Computed values

| Compound | Symmetry | Case | Method | Shortest B-Ru distance [Å] | Distance of B from the nearest ideal Ru site [Å] | Length of B's hop [Å] |
|---|---|---|---|---|---|---|
| Ru | P63/mmc | B migration by the interstitial mechanism, at the highest saddle for diffusion in three dimensions, B next to 6 Ru | r2SCAN | 1.82 | 1.32 | 2.70 |